First-principles data

CuMg2AlSe4 (Pmn21), (110) surface, atoms: as cut, against: water; band alignment (HSE06, as a correction to r2SCAN+rVV10); height of the HSE06 conduction band edge above the water reduction level at pH 7: 1.47 eV; band-edge overpotential for oxygen evolution χ(O₂) at pH 7 (HSE06): 0.14 eV; lower of the HSE06 driving forces for hydrogen and oxygen evolution at pH 7: 0.14 eV
Li2Ni4O5 (P-3m1), (0001) surface, against: water; band alignment (HSE06, as a correction to r2SCAN+U+rVV10); height of the HSE06 conduction band edge above the water reduction level at pH 7: 5.41 eV; band-edge overpotential for oxygen evolution χ(O₂) at pH 7 (HSE06): -1.82 eV; lower of the HSE06 driving forces for hydrogen and oxygen evolution at pH 7: -1.82 eV
Tl3InZr2O10 (P21/m), (013) surface, against: water; band alignment (HSE06, as a correction to r2SCAN) (remark: about 0.4 eV more on a face of like energy); height of the HSE06 conduction band edge above the water reduction level at pH 7: -1.84 eV; lower of the HSE06 driving forces for hydrogen and oxygen evolution at pH 7: -1.84 eV
diamond cubic Si (Fd-3m), (100) surface; band alignment (HSE06, as a correction to r2SCAN+rVV10); height of the HSE06 conduction band edge above the water reduction level at pH 7: -0.22 eV; band-edge overpotential for oxygen evolution χ(O₂) at pH 7 (HSE06): 0.12 eV; lower of the HER and OER driving forces at pH 7 for the most stable facet (HSE06): -0.22 eV
NaAgAu2Ti2O6 (C2/m), (100) surface, against: water; band alignment (HSE06, as a correction to r2SCAN); height of the HSE06 conduction band edge above the water reduction level at pH 7: 0.55 eV; band-edge overpotential for oxygen evolution χ(O₂) at pH 7 (HSE06): 0.21 eV; lower of the HSE06 driving forces for hydrogen and oxygen evolution at pH 7: 0.21 eV
LiCu2B3S6 (I-42d), (110) surface, against: water; band alignment (HSE06, as a correction to r2SCAN+rVV10); height of the HSE06 conduction band edge above the water reduction level at pH 7: 0.93 eV; band-edge overpotential for oxygen evolution χ(O₂) at pH 7 (HSE06): 0.65 eV; lower of the HER and OER driving forces at pH 7 for the most stable facet (HSE06): 0.65 eV
Rb2WS4 (rubidium tetrathiotungstate) (P2_1/m), (10-1) surface, against: water; band alignment (HSE06, as a correction to r2SCAN+rVV10); height of the HSE06 conduction band edge above the water reduction level at pH 7: 1.76 eV; band-edge overpotential for oxygen evolution χ(O₂) at pH 7 (HSE06): -0.08 eV; lower of the HER and OER driving forces at pH 7 for the most stable facet (HSE06): -0.08 eV
NaInS2 (R-3m), (10-14) surface, against: water; band alignment (HSE06, as a correction to r2SCAN); height of the HSE06 conduction band edge above the water reduction level at pH 7: 0.80 eV; band-edge overpotential for oxygen evolution χ(O₂) at pH 7 (HSE06): 0.77 eV; lower of the HSE06 driving forces for hydrogen and oxygen evolution at pH 7: 0.77 eV
ordered Mg0.75Zn0.25Te (P3m1), (11-20) surface; band alignment (HSE06, as a correction to r2SCAN+rVV10); height of the HSE06 conduction band edge above the water reduction level at pH 7: -0.39 eV; band-edge overpotential for oxygen evolution χ(O₂) at pH 7 (HSE06): 0.30 eV; lower of the HER and OER driving forces at pH 7 for the most stable facet (HSE06): -0.39 eV
CsKWS4 (Pnma), (001) surface, against: water; band alignment (HSE06, as a correction to r2SCAN+rVV10); height of the HSE06 conduction band edge above the water reduction level at pH 7: 1.04 eV; band-edge overpotential for oxygen evolution χ(O₂) at pH 7 (HSE06): 0.42 eV; lower of the HER and OER driving forces at pH 7 for the most stable facet (HSE06): 0.42 eV
Be3Zn5As4I4 (P1), (011) surface, against: water; band alignment (HSE06, as a correction to r2SCAN+rVV10); height of the HSE06 conduction band edge above the water reduction level at pH 7: 1.29 eV; band-edge overpotential for oxygen evolution χ(O₂) at pH 7 (HSE06): 0.49 eV; lower of the HER and OER driving forces at pH 7 for the most stable facet (HSE06): 0.49 eV
Pb2UO5 (C2/c), (001) surface, against: water; band alignment (HSE06, as a correction to r2SCAN+rVV10); height of the HSE06 conduction band edge above the water reduction level at pH 7: 1.21 eV; band-edge overpotential for oxygen evolution χ(O₂) at pH 7 (HSE06): 0.78 eV; lower of the HER and OER driving forces at pH 7 for the most stable facet (HSE06): 0.78 eV
K2WS4 (Pnma), (001) surface, against: water; band alignment (HSE06, as a correction to r2SCAN+rVV10); height of the HSE06 conduction band edge above the water reduction level at pH 7: 1.08 eV; band-edge overpotential for oxygen evolution χ(O₂) at pH 7 (HSE06): 0.23 eV; lower of the HER and OER driving forces at pH 7 for the most stable facet (HSE06): 0.23 eV
Li4GaAl3Te4Se4 (P1), (010) surface, against: water; band alignment (HSE06, as a correction to r2SCAN+rVV10); height of the HSE06 conduction band edge above the water reduction level at pH 7: 0.81 eV; band-edge overpotential for oxygen evolution χ(O₂) at pH 7 (HSE06): 0.94 eV; lower of the HER and OER driving forces at pH 7 for the most stable facet (HSE06): 0.81 eV
LiMg2AlTe4 (I-42m), (110) surface, against: water; band alignment (HSE06, as a correction to r2SCAN+rVV10) (remark: about 0.4 eV more on a face of like energy); height of the HSE06 conduction band edge above the water reduction level at pH 7: 1.08 eV
W7S30 (P1), (001) surface, against: water; band alignment (HSE06, as a correction to r2SCAN+rVV10); height of the HSE06 conduction band edge above the water reduction level at pH 7: 0.55 eV; band-edge overpotential for oxygen evolution χ(O₂) at pH 7 (HSE06): 0.60 eV; lower of the HER and OER driving forces at pH 7 for the most stable facet (HSE06): 0.55 eV
CsCuWS4 (I-4), (100) surface, against: water; band alignment (HSE06, as a correction to r2SCAN+rVV10); height of the HSE06 conduction band edge above the water reduction level at pH 7: 0.49 eV; band-edge overpotential for oxygen evolution χ(O₂) at pH 7 (HSE06): 0.94 eV; lower of the HER and OER driving forces at pH 7 for the most stable facet (HSE06): 0.49 eV
KInSe2 (C2/c), (101) surface, against: water; band alignment (HSE06, as a correction to r2SCAN+rVV10) (remark: a learned potential puts a cut that couldn't be used 0.11 J/m² lower); height of the HSE06 conduction band edge above the water reduction level at pH 7: 1.02 eV; band-edge overpotential for oxygen evolution χ(O₂) at pH 7 (HSE06): 0.28 eV; lower of the HER and OER driving forces at pH 7 for the most stable facet (HSE06): 0.28 eV
LiAlTe2 (lithium aluminum ditelluride) (Pna2_1), (010) surface, against: water; band alignment (HSE06, as a correction to r2SCAN+rVV10); height of the HSE06 conduction band edge above the water reduction level at pH 7: 1.00 eV; band-edge overpotential for oxygen evolution χ(O₂) at pH 7 (HSE06): 0.89 eV; lower of the HER and OER driving forces at pH 7 for the most stable facet (HSE06): 0.89 eV
Li6Cd2ZnSi3Se12 (Pmn21), (010) surface, against: water; band alignment (HSE06, as a correction to r2SCAN+rVV10); height of the HSE06 conduction band edge above the water reduction level at pH 7: 0.88 eV; band-edge overpotential for oxygen evolution χ(O₂) at pH 7 (HSE06): 0.92 eV; lower of the HER and OER driving forces at pH 7 for the most stable facet (HSE06): 0.88 eV
InNHBr (Pmn21), (010) surface, against: water; band alignment (HSE06, as a correction to r2SCAN+rVV10); height of the HSE06 conduction band edge above the water reduction level at pH 7: -0.52 eV; band-edge overpotential for oxygen evolution χ(O₂) at pH 7 (HSE06): 1.91 eV; lower of the HSE06 driving forces for hydrogen and oxygen evolution at pH 7: -0.52 eV
Bi3AsO6 (P-1), (010) surface, against: water; band alignment (HSE06, as a correction to r2SCAN+rVV10); height of the HSE06 conduction band edge above the water reduction level at pH 7: 0.97 eV; band-edge overpotential for oxygen evolution χ(O₂) at pH 7 (HSE06): 1.18 eV; lower of the HSE06 driving forces for hydrogen and oxygen evolution at pH 7: 0.97 eV